Simulation summary

| Compound | Space group | System | Functional | Work function [eV] |
|---|---|---|---|---|
| rhombohedral BaRhPt2Ga4 (10-10) surface | R-3m, no. 166 | 6.1-Å-thick slab | HISS | 3.84 |